DFT results

At the PET-OMAD-S (machine-learned potential) level, Zn₃HgSe₃Te (#160) (remark: without LO-TO splitting) shows a highest phonon wavenumber at q = 0 (without LO–TO splitting) of 229 cm⁻¹.
At the PET-MAD-S 1.6 (machine-learned potential) level, SnAg₂F₆ (#162) shows a volume per atom of 15.4 Å^3/atom.
At the r2SCAN+rVV10 level, Co₄RhHf (#216) (in the NbRhCo₄ lattice) shows a N(E) within ~0.2 eV of EF of 0.852 states/eV per atom, a degree of spin polarisation around EF of -55.87 % and a maximum local spin moment of 1.792 μ_B.
According to r²SCAN, ScRhCuAu (Pmmm) (on the lattice of ScRhPtAu) has a N(E) within ~0.2 eV of EF of 0.195 states/eV per atom, an average vF of 5.673 10⁵ m/s, a direction-averaged Drude plasma frequency of 3.497 eV and a direction-averaged ρλ of 29.01 10⁻¹⁶ Ω m².
At the WC level, HgMgBe₂Se₄ (#82) shows a volume per atom of 21.6 Å^3/atom.
At the rSCAN level, orthorhombic strontium zirconate (#62) (remark: doubtful: it includes the strain energy of another functional's geometry) shows a formation energy from the elements of -3.65 eV/atom. Experiment gives it a formation enthalpy of -1767.3 kJ/mol (298 K).
According to r²SCAN, ScPtPd2 (P4/mmm) (at 15 GPa) has a volumetric change of -6.830 %.
At the vdW-DF-cx level, Ag2CdI4 (I-42m) (-1.2% biaxial strain in the (100) plane) shows a computed electronic band gap of 1.65 eV.